When the perovskite polymorph of PbTiO3 (unstressed P4mm structure, pseudo-cubic axes ordered a ≤ b ≤ c) is calculated with PBEsol on r²SCAN+rVV10 geometries (remark: not checked against measurements; functionals give different forms of the perovskite cell), the mean Born effective charge Z*_aa of Pb is 3.73 e, the average Born dynamical charge of Pb along b is 3.73 e, the average Born effective charge of Pb along the c axis is 3.44 e, the mean Born effective charge Z*_aa of Ti is 6.06 e, the average Born dynamical charge of Ti along b is 6.06 e and the average Born effective charge of Ti along the c axis is 5.13 e.